Relaxed structures from a DFT study of Ni(dmap)2 adsorbed on Al/Ni-terminated NiAl(110) precovered with 4.9 C2H5 per nm²

They can include metastable forms and reference structures, such as a clean host or a free molecule. Learned potentials proposed many of the starting structures, and made any amorphous part.

A slab (Al56C26H64N2Ni57O2), relaxed in rev-vdW-DF2 with the first 56 atoms held:
207
Lattice="14.112 0 0 -4.704 11.6418 0 0 0 27.5" pbc="T T F"
Ni 0 0 6
Ni 7.056 0 6
Al 4.704 0.832 6
Al 11.76 0.832 6
Ni 2.352 1.663 6
Ni 9.408 1.663 6
Al 0 2.495 6
Al 7.056 2.495 6
Ni 4.704 3.326 6
Ni 11.76 3.326 6
Al 2.352 4.158 6
Al 9.408 4.158 6
Ni 0 4.989 6
Ni 7.056 4.989 6
Al -2.352 5.821 6
Al 4.704 5.821 6
Ni 2.352 6.652 6
Ni 9.408 6.652 6
Al 0 7.484 6
Al 7.056 7.484 6
Ni -2.352 8.316 6
Ni 4.704 8.316 6
Al 2.352 9.147 6
Al 9.408 9.147 6
Ni 0 9.979 6
Ni 7.056 9.979 6
Al -2.352 10.81 6
Al 4.704 10.81 6
Ni 3.528 0 8.037
Ni 10.584 0 8.037
Al 1.176 0.832 8.037
Al 8.232 0.832 8.037
Ni 5.88 1.663 8.037
Ni 12.936 1.663 8.037
Al 3.528 2.495 8.037
Al 10.584 2.495 8.037
Ni 1.176 3.326 8.037
Ni 8.232 3.326 8.037
Al -1.176 4.158 8.037
Al 5.88 4.158 8.037
Ni 3.528 4.989 8.037
Ni 10.584 4.989 8.037
Al 1.176 5.821 8.037
Al 8.232 5.821 8.037
Ni -1.176 6.652 8.037
Ni 5.88 6.652 8.037
Al 3.528 7.484 8.037
Al 10.584 7.484 8.037
Ni 1.176 8.316 8.037
Ni 8.232 8.316 8.037
Al -1.176 9.147 8.037
Al 5.88 9.147 8.037
Ni -3.528 9.979 8.037
Ni 3.528 9.979 8.037
Al 1.176 10.81 8.037
Al 8.232 10.81 8.037
Ni 9.43 1.688 10.008
Al 2.361 4.131 10.021
Ni -0.017 4.98 10
Al -2.344 5.803 10.015
Al 4.708 5.766 9.986
Ni 2.35 6.646 10.004
Ni -2.309 8.316 10.041
Al -2.329 10.769 10.023
Al 4.728 10.8 10.036
Ni -4.671 11.591 10.035
Al 4.72 0.781 10.125
Al 11.817 0.831 10.05
Ni 2.402 1.646 10.129
Al -0.005 2.462 10.056
Al 7.073 2.485 10.096
Ni 4.69 3.246 10.118
Ni 11.79 3.293 10.063
Al 9.407 4.13 10.104
Ni 7.097 4.971 10.1
Ni 9.403 6.605 10.076
Al 0.032 7.478 10.082
Al 7.087 7.458 10.091
Ni 4.732 8.293 10.071
Al 2.377 9.125 10.114
Al 9.416 9.099 10.075
Ni 7.051 9.949 10.069
Ni 2.358 11.599 10.117
Ni 0.055 9.941 10.202
Ni 10.66 0.051 11.915
Ni 1.182 3.359 11.904
Ni 3.531 4.962 11.91
Ni 5.775 6.546 11.894
Ni -1.177 6.594 11.949
Al 8.329 0.851 12.034
Ni 5.925 1.639 12.037
Ni 10.662 4.972 11.95
Ni -3.528 9.938 11.999
Ni 3.648 9.976 12.01
Ni -1.321 11.582 11.986
Al 1.107 0.865 12.071
Al 10.625 2.492 12.131
Al 5.874 4.126 12.116
Al 1.178 5.77 12.083
Al 3.492 7.385 12.095
Al 10.654 7.428 12.07
Ni 8.28 8.294 12.086
Al 8.251 10.763 12.076
Ni 12.991 1.636 12.179
Ni 8.259 3.325 12.239
Al -1.149 4.158 12.154
Ni 1.229 8.24 12.155
Al -1.145 9.061 12.199
Al 5.921 9.09 12.16
Al 8.289 5.802 12.282
Al 1.267 10.779 12.273
Al 3.497 2.505 12.478
C -1.995 10.198 13.807
H 5.712 1.347 13.907
H 7.882 8.096 13.926
C 4.947 9.483 13.945
H 3.88 9.854 13.918
H -3.111 10.224 13.93
H -1.702 11.271 13.946
C 5.903 0.236 14.043
C 8.107 6.989 14.017
C -0.335 1.113 14.057
C 1.874 7.82 14.098
H 0.736 0.829 14.223
C 8.136 3.406 14.275
H 2.956 7.649 14.297
H 13.245 0.205 14.395
H 7.143 6.609 14.399
H 4.854 8.475 14.386
C 3.284 2.535 14.529
H 1.702 8.828 14.51
H 5.802 11.425 14.493
H 0.258 11.564 14.521
H 8.02 0.439 14.627
H 7.353 2.689 14.558
H 7.751 4.393 14.583
H 1.413 5.739 14.64
H 2.208 2.725 14.692
H 10.164 7.284 14.721
H -0.088 3.174 14.767
H 10.229 3.8 14.808
H 0.03 6.837 14.78
H 3.49 1.532 14.943
H 9.785 2.085 14.869
H 3.891 4.606 14.887
C 1.118 6.769 14.919
C 5.731 10.396 14.892
C 7.056 0.097 15.043
C -0.63 2.255 15.038
H -1.806 8.367 15.012
C -1.446 9.408 15.02
H -0.347 9.37 15.026
H 6.761 10.028 15.036
H 12.41 2.499 15.052
C 9.411 3.106 15.063
H 5.191 3.433 15.148
C 9.211 6.852 15.073
C 4.105 3.593 15.27
H 9.419 5.801 15.323
H 2.502 10.693 15.354
H 5.261 10.429 15.894
H 6.874 0.685 15.961
H 1.338 6.872 15.999
H 8.939 7.382 16.003
H 5.683 7.56 15.991
H -1.773 9.873 15.966
H -0.329 1.977 16.067
H 9.231 3.188 16.154
H 9.135 10.24 16.171
H 3.897 3.591 16.356
H 3.565 8.059 16.685
H 5.51 5.988 16.843
H 11.98 0.071 16.866
C 5.866 7.031 16.933
H 9.812 0.697 16.999
H 6.94 7.057 17.148
H 1.626 9.5 17.141
C 9.47 10.234 17.221
H 10.026 9.303 17.397
H -3.957 11.084 17.38
C 3.678 7.749 17.737
H 3.248 6.735 17.858
O 7.402 9.215 17.931
C 7.465 11.583 17.943
N 5.145 7.72 18.024
C 9.883 0.783 18.089
C 1.625 9.151 18.185
C 8.265 10.304 18.156
H 12.67 0.851 18.326
H 0.953 8.282 18.269
Ni 5.634 9.578 18.259
H 10.235 1.798 18.35
H 8.897 0.591 18.526
C 3.044 8.808 18.629
O 3.866 9.948 18.575
N 6.133 11.418 18.601
H 1.227 9.958 18.816
H 5.116 5.965 19.231
H 8.648 10.289 19.205
C 5.433 7.022 19.3
H 6.513 7.074 19.483
H 2.987 8.414 19.672
H 4.901 7.51 20.124
C 6.236 11.561 20.073
H 11.285 0.939 20.33
H 6.945 10.827 20.472
H 5.245 11.384 20.507

A slab (Al56C26H64N2Ni57O2), relaxed in rev-vdW-DF2 with the first 56 atoms held:
207
Lattice="14.112 0 0 -4.704 11.6418 0 0 0 27.5" pbc="T T F"
Ni 0 0 6
Ni 7.056 0 6
Al 4.704 0.832 6
Al 11.76 0.832 6
Ni 2.352 1.663 6
Ni 9.408 1.663 6
Al 0 2.495 6
Al 7.056 2.495 6
Ni 4.704 3.326 6
Ni 11.76 3.326 6
Al 2.352 4.158 6
Al 9.408 4.158 6
Ni 0 4.989 6
Ni 7.056 4.989 6
Al -2.352 5.821 6
Al 4.704 5.821 6
Ni 2.352 6.652 6
Ni 9.408 6.652 6
Al 0 7.484 6
Al 7.056 7.484 6
Ni -2.352 8.316 6
Ni 4.704 8.316 6
Al 2.352 9.147 6
Al 9.408 9.147 6
Ni 0 9.979 6
Ni 7.056 9.979 6
Al -2.352 10.81 6
Al 4.704 10.81 6
Ni 3.528 0 8.037
Ni 10.584 0 8.037
Al 1.176 0.832 8.037
Al 8.232 0.832 8.037
Ni 5.88 1.663 8.037
Ni 12.936 1.663 8.037
Al 3.528 2.495 8.037
Al 10.584 2.495 8.037
Ni 1.176 3.326 8.037
Ni 8.232 3.326 8.037
Al -1.176 4.158 8.037
Al 5.88 4.158 8.037
Ni 3.528 4.989 8.037
Ni 10.584 4.989 8.037
Al 1.176 5.821 8.037
Al 8.232 5.821 8.037
Ni -1.176 6.652 8.037
Ni 5.88 6.652 8.037
Al 3.528 7.484 8.037
Al 10.584 7.484 8.037
Ni 1.176 8.316 8.037
Ni 8.232 8.316 8.037
Al -1.176 9.147 8.037
Al 5.88 9.147 8.037
Ni -3.528 9.979 8.037
Ni 3.528 9.979 8.037
Al 1.176 10.81 8.037
Al 8.232 10.81 8.037
Ni 9.425 1.692 10.009
Al 2.366 4.139 10.025
Ni -0.016 4.976 9.998
Al -2.339 5.799 10.012
Al 4.714 5.783 9.997
Ni 2.368 6.651 10.017
Ni -2.305 8.316 10.036
Al -2.334 10.772 10.021
Al 4.733 10.818 10.014
Ni -4.674 11.588 10.038
Al 4.71 0.795 10.123
Al 11.81 0.817 10.063
Ni 2.401 1.656 10.13
Al -0.005 2.459 10.057
Al 7.07 2.494 10.094
Ni 4.691 3.26 10.122
Ni 11.794 3.284 10.061
Al 9.411 4.129 10.097
Ni 7.094 4.976 10.099
Ni 9.399 6.601 10.07
Al 0.036 7.475 10.082
Al 7.076 7.465 10.104
Ni 4.739 8.311 10.107
Al 2.353 9.119 10.061
Al 9.41 9.101 10.066
Ni 7.028 9.923 10.104
Ni 2.335 11.631 10.063
Ni 0.041 9.949 10.189
Ni 1.185 3.364 11.9
Ni 3.537 4.993 11.914
Ni 10.672 4.956 11.937
Ni 5.771 6.579 11.92
Ni 3.591 9.988 11.866
Ni 5.917 11.636 11.93
Al 8.329 0.811 12.047
Ni 5.928 1.652 12.032
Ni -1.168 6.592 11.95
Al 10.657 7.423 12.04
Ni -3.527 9.932 11.987
Ni -1.315 11.583 11.976
Al 1.112 0.865 12.069
Al 10.627 2.462 12.126
Al 5.874 4.144 12.117
Al 1.177 5.778 12.078
Ni 1.253 8.276 12.129
Ni 8.288 8.287 12.058
Al 8.238 10.758 12.078
Ni 12.99 1.618 12.164
Ni 8.262 3.294 12.201
Al -1.142 4.151 12.16
Al 3.492 7.432 12.166
Al -1.137 9.059 12.193
Al 1.256 10.8 12.25
Al 8.287 5.779 12.263
Al 3.502 2.518 12.468
Al 5.864 9.144 12.451
C -2.001 10.162 13.807
H 5.75 1.349 13.924
H 8.037 8.059 13.893
H -3.119 10.19 13.912
C 5.923 0.234 14.036
C -0.265 1.041 14.014
C 8.21 6.943 13.997
H -1.703 11.228 13.967
C 2.059 7.903 14.05
H 0.83 0.858 14.179
C 8.17 3.354 14.236
H 13.409 0.08 14.341
H 3.152 7.831 14.273
H 1.825 8.912 14.421
C 3.288 2.532 14.518
H 7.375 2.656 14.534
H 7.808 4.351 14.537
H 7.256 6.629 14.457
H 10.36 6.901 14.488
C 5.585 9.171 14.491
H 0.276 11.567 14.516
H 8.066 0.311 14.584
H 4.526 9.453 14.627
H 2.225 2.79 14.68
H 10.272 3.712 14.734
H 1.692 5.819 14.653
H 9.796 2.003 14.816
H -0.184 3.086 14.81
H 0.279 6.88 14.818
H 3.425 1.51 14.913
H 4.031 4.551 14.922
C 1.374 6.844 14.921
H 5.691 8.146 14.888
H -1.795 8.29 14.945
H 6.34 11.184 14.875
C 7.087 0.042 15.019
C -0.662 2.118 15.031
H 12.362 2.278 15.022
C 9.445 3.033 15.012
C 9.377 6.762 14.974
C -1.475 9.342 15.011
H -0.375 9.344 15.058
H 5.248 3.288 15.159
H 7.536 9.906 15.174
C 4.175 3.518 15.282
C 6.464 10.157 15.262
H 2.473 10.633 15.335
H 9.396 5.746 15.399
H 9.34 7.467 15.821
H 6.958 0.655 15.929
H 1.63 6.987 15.989
H -1.858 9.753 15.961
H -0.37 1.815 16.054
H 9.286 3.127 16.103
H 11.801 5.699 16.188
H 6.224 10.177 16.341
H 3.964 3.506 16.367
H 7.339 5.049 16.619
H 11.692 3.579 16.892
H -0.776 5.855 17.105
C -1.871 6.006 17.145
H 10.557 1.404 17.246
H 7.535 7.224 17.204
H 8.796 9.377 17.242
H -2.104 7.061 17.331
C 7.064 4.803 17.652
H 7.316 3.754 17.849
H 5.98 4.97 17.79
C 11.867 3.734 17.966
H -1.202 3.449 18.202
N 11.66 5.191 18.236
C 10.755 1.493 18.324
C 7.576 7.109 18.297
C 8.759 9.348 18.341
Ni 9.747 5.422 18.406
O 9.928 7.246 18.41
O 9.578 3.598 18.505
H 11.701 0.976 18.553
N 7.833 5.66 18.582
C 10.812 2.96 18.742
H 6.599 7.41 18.721
H 7.862 9.892 18.678
H 9.647 9.868 18.729
C 8.759 7.905 18.833
H 9.944 0.987 18.866
H -0.736 5.46 19.468
C -1.833 5.593 19.521
H -2.077 6.645 19.707
H 11.065 2.994 19.83
H 8.702 7.926 19.949
C 7.463 5.315 19.975
H 6.375 5.448 20.12
H 7.743 4.271 20.156
H 11.88 4.976 20.335
H 8.003 5.964 20.675

A slab (Al56C26H64N2Ni57O2), relaxed in rev-vdW-DF2 with the first 56 atoms held:
207
Lattice="14.112 0 0 -4.704 11.6418 0 0 0 27.5" pbc="T T F"
Ni 0 0 6
Ni 7.056 0 6
Al 4.704 0.832 6
Al 11.76 0.832 6
Ni 2.352 1.663 6
Ni 9.408 1.663 6
Al 0 2.495 6
Al 7.056 2.495 6
Ni 4.704 3.326 6
Ni 11.76 3.326 6
Al 2.352 4.158 6
Al 9.408 4.158 6
Ni 0 4.989 6
Ni 7.056 4.989 6
Al -2.352 5.821 6
Al 4.704 5.821 6
Ni 2.352 6.652 6
Ni 9.408 6.652 6
Al 0 7.484 6
Al 7.056 7.484 6
Ni -2.352 8.316 6
Ni 4.704 8.316 6
Al 2.352 9.147 6
Al 9.408 9.147 6
Ni 0 9.979 6
Ni 7.056 9.979 6
Al -2.352 10.81 6
Al 4.704 10.81 6
Ni 3.528 0 8.037
Ni 10.584 0 8.037
Al 1.176 0.832 8.037
Al 8.232 0.832 8.037
Ni 5.88 1.663 8.037
Ni 12.936 1.663 8.037
Al 3.528 2.495 8.037
Al 10.584 2.495 8.037
Ni 1.176 3.326 8.037
Ni 8.232 3.326 8.037
Al -1.176 4.158 8.037
Al 5.88 4.158 8.037
Ni 3.528 4.989 8.037
Ni 10.584 4.989 8.037
Al 1.176 5.821 8.037
Al 8.232 5.821 8.037
Ni -1.176 6.652 8.037
Ni 5.88 6.652 8.037
Al 3.528 7.484 8.037
Al 10.584 7.484 8.037
Ni 1.176 8.316 8.037
Ni 8.232 8.316 8.037
Al -1.176 9.147 8.037
Al 5.88 9.147 8.037
Ni -3.528 9.979 8.037
Ni 3.528 9.979 8.037
Al 1.176 10.81 8.037
Al 8.232 10.81 8.037
Ni 9.431 1.695 10.007
Al 2.365 4.136 10.019
Ni -0.018 4.979 9.997
Al -2.342 5.804 10.016
Al 4.714 5.782 9.991
Ni 2.36 6.651 10.008
Ni -2.315 8.319 10.041
Al -2.338 10.773 10.025
Al 4.732 10.819 10.016
Ni -4.675 11.595 10.041
Al 4.704 0.792 10.134
Al 11.812 0.821 10.063
Ni 2.395 1.648 10.137
Al -0.006 2.461 10.056
Al 7.077 2.498 10.093
Ni 4.69 3.256 10.121
Ni 11.791 3.289 10.064
Al 9.412 4.132 10.1
Ni 7.103 4.98 10.094
Ni 9.406 6.606 10.068
Al 0.03 7.478 10.08
Al 7.08 7.47 10.104
Ni 4.736 8.312 10.101
Al 2.348 9.12 10.058
Al 9.407 9.104 10.075
Ni 7.032 9.931 10.099
Ni 2.332 11.635 10.063
Ni 0.036 9.95 10.19
Ni 10.626 0.005 11.927
Ni 1.186 3.37 11.896
Ni 3.535 4.991 11.899
Ni 10.665 4.965 11.946
Ni 5.769 6.574 11.908
Ni 3.576 9.984 11.863
Al 8.333 0.816 12.039
Ni 5.948 1.655 12.026
Ni -1.171 6.602 11.953
Ni -3.537 9.941 12
Ni -1.339 11.574 12.001
Al 1.098 0.87 12.09
Al 10.625 2.47 12.133
Al 5.884 4.144 12.102
Al -1.147 4.166 12.149
Al 1.176 5.782 12.074
Al 3.486 7.425 12.145
Al 10.654 7.43 12.067
Ni 1.246 8.276 12.127
Ni 8.286 8.28 12.074
Al 8.235 10.757 12.084
Ni 12.989 1.644 12.169
Ni 8.275 3.306 12.229
Al -1.145 9.065 12.195
Al 1.249 10.802 12.25
Al 8.289 5.795 12.258
Al 3.506 2.512 12.444
Al 5.863 9.139 12.388
C -1.966 10.22 13.812
H 5.794 1.351 13.92
C 5.947 0.234 14.035
C -0.274 1.184 14.049
C 8.154 6.945 14.016
C 2.046 7.863 14.043
H 7.927 8.047 13.967
H -3.077 10.23 13.962
H -1.682 11.296 13.96
H 0.786 0.851 14.22
C 8.208 3.316 14.271
H 3.137 7.748 14.253
H 13.263 0.313 14.408
H 7.207 6.542 14.419
H 1.848 8.873 14.43
C 5.477 9.161 14.406
H 8.104 0.227 14.531
C 3.402 2.617 14.499
H 7.394 2.63 14.544
H 4.405 9.404 14.499
H 0.302 11.583 14.527
H 7.87 4.315 14.59
H 1.629 5.782 14.629
H 2.339 2.829 14.714
H 0.088 3.249 14.692
H 4.052 4.693 14.717
H 9.808 1.918 14.841
H 10.308 3.621 14.837
H 0.246 6.876 14.824
H 10.157 7.41 14.769
H 5.603 8.142 14.813
H 6.139 11.201 14.816
H 3.619 1.625 14.934
H 5.359 3.518 14.918
C 1.34 6.812 14.911
H -0.269 9.363 14.944
C 7.123 0.021 14.998
C -0.501 2.369 14.997
H 12.553 2.674 14.999
H 9.692 5.729 15.035
C 9.302 6.756 15.017
H -1.739 8.379 14.995
C -1.368 9.417 14.994
C 9.465 2.945 15.058
C 4.289 3.696 15.125
H 7.364 9.968 15.168
C 6.281 10.178 15.21
H 2.465 10.619 15.347
H 7.048 0.666 15.89
H -0.222 2.111 16.036
H 1.614 6.936 15.976
H 8.982 7.014 16.043
H -1.638 9.888 15.954
H 9.275 3 16.148
H 4.188 3.756 16.224
H 9.642 10.649 16.208
H 5.986 10.185 16.274
H 0.161 11.394 16.93
H 12.588 0.244 16.976
H 1.902 3.264 16.971
H 8.864 9.259 17.04
C 9.614 10.064 17.137
H 3.647 1.847 17.238
H -3.506 9.64 17.324
H 11.477 2.38 17.432
C 1.904 3.479 18.046
C 0.215 11.262 18.02
C 7.921 11.584 18.034
H 0.214 10.184 18.237
H 7.12 10.845 18.219
C 3.625 1.759 18.334
H 2.625 4.29 18.256
N 9.258 10.953 18.264
O -2.184 11.324 18.26
H 5.868 0.047 18.382
H 0.895 3.773 18.357
Ni 1.073 0.786 18.489
C 11.362 2.074 18.482
H 10.398 1.551 18.596
C 3.72 0.283 18.688
O -0.366 1.884 18.765
N 2.29 2.257 18.787
H 4.431 2.385 18.764
C 12.531 1.188 18.9
H 11.341 2.98 19.105
H 8.559 9.323 19.441
C 9.27 10.166 19.519
H -3.826 9.784 19.676
H 3.84 0.176 19.793
H 12.37 0.882 19.962
C 2.288 2.551 20.239
H 8.985 10.805 20.363
H 1.272 2.841 20.53
H 2.995 3.372 20.457
H 2.587 1.658 20.8

A slab (Al56C26H64N2Ni57O2), relaxed in rev-vdW-DF2 with the first 56 atoms held:
207
Lattice="14.112 0 0 -4.704 11.6418 0 0 0 27.5" pbc="T T F"
Ni 0 0 6
Ni 7.056 0 6
Al 4.704 0.832 6
Al 11.76 0.832 6
Ni 2.352 1.663 6
Ni 9.408 1.663 6
Al 0 2.495 6
Al 7.056 2.495 6
Ni 4.704 3.326 6
Ni 11.76 3.326 6
Al 2.352 4.158 6
Al 9.408 4.158 6
Ni 0 4.989 6
Ni 7.056 4.989 6
Al -2.352 5.821 6
Al 4.704 5.821 6
Ni 2.352 6.652 6
Ni 9.408 6.652 6
Al 0 7.484 6
Al 7.056 7.484 6
Ni -2.352 8.316 6
Ni 4.704 8.316 6
Al 2.352 9.147 6
Al 9.408 9.147 6
Ni 0 9.979 6
Ni 7.056 9.979 6
Al -2.352 10.81 6
Al 4.704 10.81 6
Ni 3.528 0 8.037
Ni 10.584 0 8.037
Al 1.176 0.832 8.037
Al 8.232 0.832 8.037
Ni 5.88 1.663 8.037
Ni 12.936 1.663 8.037
Al 3.528 2.495 8.037
Al 10.584 2.495 8.037
Ni 1.176 3.326 8.037
Ni 8.232 3.326 8.037
Al -1.176 4.158 8.037
Al 5.88 4.158 8.037
Ni 3.528 4.989 8.037
Ni 10.584 4.989 8.037
Al 1.176 5.821 8.037
Al 8.232 5.821 8.037
Ni -1.176 6.652 8.037
Ni 5.88 6.652 8.037
Al 3.528 7.484 8.037
Al 10.584 7.484 8.037
Ni 1.176 8.316 8.037
Ni 8.232 8.316 8.037
Al -1.176 9.147 8.037
Al 5.88 9.147 8.037
Ni -3.528 9.979 8.037
Ni 3.528 9.979 8.037
Al 1.176 10.81 8.037
Al 8.232 10.81 8.037
Al 4.698 0.823 10.036
Al -0.004 2.471 10.024
Al 7.101 2.499 10.046
Ni 11.792 3.328 10.008
Al 2.312 4.131 10.038
Ni -0.032 4.956 10.012
Al -2.338 5.796 10.036
Ni 9.422 6.648 10.027
Al -0.014 7.441 10.028
Al 7.079 7.473 10.049
Ni -2.345 8.302 10.019
Al -2.374 10.772 10.04
Al 4.762 10.824 10.045
Ni -4.675 11.594 10.049
Al 11.788 0.813 10.09
Ni 9.461 1.649 10.078
Ni 2.355 1.652 10.076
Ni 4.685 3.323 10.144
Al 9.441 4.143 10.091
Ni 7.093 4.965 10.128
Al 4.717 5.803 10.069
Ni 2.357 6.662 10.088
Ni 4.693 8.293 10.097
Al 2.346 9.138 10.105
Al 9.423 9.124 10.12
Ni 0.011 9.978 10.062
Ni 7.111 9.956 10.078
Ni 2.338 11.624 10.108
Ni 5.878 1.657 11.864
Ni 3.394 4.957 11.898
Ni 1.053 8.229 11.944
Ni 3.593 10.067 11.913
Ni -1.201 11.6 11.881
Ni 12.994 1.761 11.986
Ni 1.057 3.3 11.974
Ni 10.731 5.014 12.017
Ni -1.195 6.57 11.997
Ni 5.914 6.685 11.96
Al 1.148 0.825 12.122
Al 8.299 0.868 12.123
Al 10.683 2.557 12.08
Ni 8.259 3.26 12.109
Al 1.096 5.739 12.119
Al 8.353 5.789 12.108
Al 10.627 7.466 12.053
Ni 8.19 8.236 12.132
Al -1.181 9.095 12.088
Al 5.894 9.169 12.067
Al 8.271 10.816 12.124
Ni 10.658 0.008 12.174
Al 5.92 4.161 12.186
Ni -3.47 9.976 12.167
Al 3.468 2.481 12.31
Al 3.517 7.478 12.261
Al 1.144 10.786 12.429
Al -1.184 4.17 12.989
H 5.547 6.337 13.754
C 5.425 5.212 13.884
C 8.149 2.376 13.998
H 4.326 5.134 14.017
C 8.326 7.447 14.026
H 1.867 7.954 14.104
C -2.926 9.478 14.081
H 8.159 1.273 14.189
H 8.367 6.344 14.207
C 2.978 7.998 14.168
H 3.198 9.077 14.242
C 6.42 11.536 14.166
C 3.89 2.354 14.312
H 7.138 2.639 14.337
H 0.782 2.957 14.312
H 9.337 7.763 14.313
H -2.958 8.395 14.291
H -1.876 9.742 14.312
H 11.284 0.949 14.43
H 4.981 2.259 14.44
H 7.405 11.07 14.376
H 3.459 0.239 14.55
C 1.392 11.03 14.478
H 2.481 10.94 14.624
H 5.862 0.448 14.67
H 10.216 2.675 14.709
H 3.612 3.32 14.76
H -1.077 6.707 14.834
H 6.302 7.754 14.821
H 5.146 9.869 14.822
H 2.096 1.29 14.897
O -0.887 4.057 14.905
H 9.173 4.065 14.921
H 10.772 6.032 14.903
C 3.186 1.202 15.008
C 9.183 2.968 14.962
C 7.342 8.015 15.049
H 9.247 9.882 15.001
H -3.791 11.279 14.957
H 7.204 4.909 15.143
H 7.392 9.11 15.081
C -3.817 10.193 15.097
C 5.39 10.904 15.101
H 4.442 11.461 15.097
H 13.282 1.488 15.234
C 6.109 4.875 15.219
C 0.294 3.291 15.255
H 1.642 4.951 15.312
H 0.854 9.082 15.332
H 3.254 6.238 15.463
C 3.42 7.324 15.468
C 0.685 10.152 15.513
H -0.402 10.314 15.524
H 5.836 3.865 15.556
H 4.489 7.484 15.666
C -1.101 6.963 15.903
C -0.222 2.05 15.961
H 8.991 2.654 16.007
C 1.285 4.17 16.001
H 5.807 5.577 16.015
C 10.685 6.298 15.967
H -1.36 8.03 16.016
H 3.41 1.137 16.091
H 10.351 7.346 16.067
H 7.563 7.642 16.069
H -3.494 9.98 16.139
H 5.75 10.88 16.149
H 0.584 1.394 16.325
H 2.153 3.589 16.348
H -0.109 6.785 16.34
H 2.87 7.74 16.332
H 11.261 1.524 16.378
H 9.95 5.64 16.444
H 1.047 10.373 16.534
N -2.105 6.135 16.608
Ni -1.7 4.26 16.702
H 0.819 4.67 16.866
N 13.019 2.446 17.107
C 11.879 1.517 17.28
H 12.25 0.491 17.457
C -2.173 6.564 18.04
H 11.284 1.859 18.135
H -2.606 7.582 18.099
H 0.586 3.065 18.26
C -0.304 2.438 18.367
O 11.633 4.261 18.351
H -1.14 6.591 18.421
H 0.011 1.402 18.586
H 10.072 5.622 18.569
C 11.157 5.509 18.797
H -0.932 2.827 19.174
C 11.332 5.631 20.306
H -1.714 5.562 20.573
H 10.931 6.587 20.68
H 10.796 4.814 20.809
